Simulation summary

crystal; case; method; remark; defect level (+2/-2) above E_V of a-InGaZn4O7 [eV]; defect level (0/-1) above E_V of a-InGaZn4O7 [eV]
C on O's site near the interface of amorphous Al2O3 on amorphous InGaZn4O7; 6.6 Å into the amorphous InGaZn4O7 from interface 1; HSE06; "one site in one model; one charge is only metastable; the glass itself may hold the carrier; includes a wider rearrangement of the stack; this method missed its lab check"; 2.66; 2.80